Formula & Space group & System & Functional & Remark & Result \\
\hline
(100) surface of β-ZrF$_4$ & - & ligand transfer F* + In(CH3)3 → CH3* + InF(CH3)2, which hands CH3 to a top Zr atom (originally bonded to 6 F), 1.54 nm^2 surface supercell & r2SCAN+rVV10 & not checked against measurements & adsorption energy of the reactant in the initial state, negative when bound -1.17 eV; reaction energy from the separated reactants to the separated products 1.03 eV; ΔE from separated reactants to adsorbed products, prior to desorption -1.05 eV; energy of the desorbed gaseous product relative to its adsorbed state 2.08 eV \\
Si(100)-(2×1) surface made up of H–Si–Si–NH$_2$ dimers with all NH$_2$ groups on one side of the row & - & band of the Hf-N stretch of NH bonded to Hf and Si (one mode per cell) at the reacting site after the step N-H* + Hf(NEtMe)4 → N-Hf(NEtMe)3* + HNEtMe, supercell cross-section 1.2 nm² & GGA-PBEsol & the product may have lower forms & bond length averaged over the stretching bonds 2.115 Å \\
amorphous InGaZnO_x (In/Ga/Zn molar ratio 5/1/6) & - & In atom (bonded to 5 O at 2.09 to 2.27 Å), defect-free quenched configuration #7 & r2SCAN with semicore states & such values missed their lab check, which had only other elements; a learned potential made the glass & ¹¹⁵In NQCC (C_Q) -185 MHz \\
niobium diboride & P6/mmm & Cl$_\text{i}$ diffusion, direction of maximum diffusivity [001], in Cl$_2$ at 1 bar, extrapolated from infinite dilution, compound phases not considered & r2SCAN + harmonic transition-state theory & not checked against measurements; the real crystal is probably full of vacancies, unlike this ideal one; the small cell strains the interstitial, raising its energy; the small cell strains the saddle, raising its energy & log10 permeability in atoms/(m·s) at 100 °C -145.6; log10 permeability in atoms/(m·s) at 400 °C -72.9; log10 permeability in atoms/(m·s) at 800 °C -39.2 \\
RP-phase Ca$_4$Zr$_3$O$_{10}$ & - & monodomain P21/c phase under (001) epitaxial strain of -2%, referred to ideal Ruddlesden-Popper axes a ≤ b, fixed-strain response at 0 K & LDA & not checked against measurements; the Ruddlesden-Popper cell can't hold tilts that may lower it & out-of-plane dielectric constant between fields of ±1 MV/cm 41.7; induced out-of-plane polarisation at a field of 1 MV/cm 3.61 μC/cm²; electrostatic energy density stored at 1 MV/cm along the film normal 1.78 J/cm³ \\
HF-induced splitting of SiF$_3$-NHSi(CH$_3$)$_3$ (SiCN model cluster) at its Si–N bond under aqueous conditions & - & associative pathway, 3 additional explicit waters, etchant concentration 1 mol/L & LC-ωPBE-D3(BJ)/SMD//B3LYP-D4 & this method missed its lab check; the change with temperature is unreliable; ωB97M-V's Si-N barriers are far below those from measured etch rates & log10(k$_{Eyring}$/s⁻¹) per bond at 80 °C with 1 mol/L etchant 2.5 \\
clean Ge(100)-p(2×2) buckled-dimer surface after addition of 9.4 Cl atoms per nm² & - & recoil ejection of GeCl3 from the surface, center-of-mass impulse on GeCl$_3$ along the outward normal, with its Ge atom 1.39 Å below the highest atom and 1 Ge-Ge bond to the substrate, cell area 1.28 nm², T = 0 K & r²SCAN & Bader's method divides the host's own bonds unreliably & initial Bader charge of the Ge recoil atom 1.34 e; mean Bader charge on the bonded Ge neighbors before the kick 0.08 e \\
amorphous In-Ga-Zn oxide (In:Ga:Zn = 10:1:1) & - & In atom (bonded to 5 O; 3.89 Å from the defect) at an O vacancy (charge +2; the missing O was bonded to 4 In; nearest metals In at 2.2 Å, In at 2.4 Å, In at 2.7 Å, In at 2.8 Å and In at 3.5 Å) & r²SCAN & such values missed their lab check, which had only other elements; a learned potential made the glass & ¹¹⁵In NQCC (C_Q) 225 MHz; electric field gradient asymmetry parameter 0.89 \\